Calculated properties

detailed balance with unit sticking on optB88-vdW//rev-vdW-DF2 run on adsorbed CO on Co(0001) (remark: the same calculation in rev-vdW-DF2 missed its lab check on binding energies) finished: log10 of the desorption rate constant in s⁻¹ (200 °C) = -2.0, log10 of the desorption rate constant in s⁻¹ (300 °C) = 1.0, log10 of the desorption rate constant in s⁻¹ (400 °C) = 3.2
r2SCAN + Landauer transport run on W at the Σ3 (111)[1-10] symmetric tilt grain boundary in bcc Mo, substituting for Mo, 5.82 solute atoms per nm² (remark: this method missed its lab check on pure metals' clean boundaries; the solute hardly binds there; the solute's site lies off the boundary plane; may not be converged) finished: specific resistance added to the clean boundary's = 0.040 fΩ m², specific resistance = 0.827 fΩ m², mean electron reflection probability = 50.0 %, Landauer conductance per area = 0.6055 ×10¹⁵ S/m²
LAK on r2SCAN geometries run on a-InGaZnO4 (low density, 5.53 g/cc), H atom (neighbours Zn at 1.62 Å (which has 3 O), Zn at 1.70 Å (4 O); nearest O at 2.48 and 2.66 Å) at interstitial H (charge -1; as H on metal; nearest metals Zn at 1.6 Å, Zn at 1.7 Å, In at 3.2 Å, In at 3.4 Å and Zn at 3.4 Å) (remark: such values missed their lab check, which had only other elements; a learned potential made the glass; usually not the lowest form at this charge) finished: quadrupole coupling C_Q of ²H = 0.063 MHz, field-gradient asymmetry η = 0.46
HSE06 + a hydrogenic model with r2SCAN's band mass run on β-carborundum, tantalum replacing carbon (remark: spin-orbit coupling matters here, and is left out; less sure for a partly filled d or f shell) finished: transition level above valence band (+1/0) = 2.19 eV, transition level below conduction band (+1/0) = 0.04 eV